Computed values

Within r²SCAN+rVV10, Hf3TlC2 (P63/mmc) is found to have a G of 115 GPa and a tensile modulus of 279 GPa. rhombohedral Ca$_{8}$NiPt$_{7}$F$_{48}$ (R$\bar{3}$) was studied in r²SCAN, where its G equals 14 GPa and its tensile modulus equals 35 GPa. Within r²SCAN, hexagonal ErCuGe (P6$_{3}$mc) (remark: 4f levels left out) is found to have a calculated E$_{g}$ of 0.00 eV. rhombohedral Y$_{2}$MgTe$_{4}$ (R$\bar{3}$m) was studied in r²SCAN+rVV10, where its net magnetic moment μ equals 0.00 μB per atom. ThCr2Si2-type LaCo$_{2}$Si$_{2}$ was studied in r²SCAN, where its calculated density equals 6.40 g/cc, its energy above the convex hull of competing phases equals -67 meV atom⁻¹, its E$_{coh}$ per atom equals 5.20 eV atom⁻¹ and its total density of states (TDOS) at E$_{F}$ equals 0.58 per eV per atom. orthorhombic Tb$_{2}$Co$_{2}$In (Cmmm) was studied in r²SCAN, where its calculated density equals 8.69 g/cc, its energy above the convex hull of competing phases equals 4 meV atom⁻¹ and its total density of states (TDOS) at E$_{F}$ equals 0.56 per eV per atom. Within r²SCAN, InNbF6 (R-3) is found to have a net magnetic moment μ of 0.00 μB per atom. A (111) slab of cubic CaGdMg$_{2}$ (Fm$\bar{3}$m) was studied in r²SCAN+rVV10, where its surface energy per unit area equals 0.96 J/m².